Computed values

monoclinic HfZrTi2O8 in Pm, no. 6 | GGA-PBE | average distance from Zr to its 7 nearest neighbors 2.171 Å | average distance from Hf to its 7 nearest neighbors 2.162 Å
triclinic Hf3ZrO8 in P1, no. 1 | GGA-PBEsol | average distance from Zr to its 7 nearest neighbors 2.154 Å
triclinic HfZrV2S8 in P1, no. 1 | GGA-PBEsol | average distance from Zr to its 7 nearest neighbors 2.590 Å
monoclinic zirconium titanate in P2_1, no. 4 | GGA-PBE | average distance from Zr to its 7 nearest neighbors 2.155 Å
monoclinic ZrWO4 in Pc, no. 7 | GGA-PBE | average distance from Zr to its 7 nearest neighbors 2.168 Å | average distance from W to its 7 nearest neighbors 2.088 Å
ZrVS4 in Pc | GGA-PBEsol | average distance from Zr to its 7 nearest neighbors 2.592 Å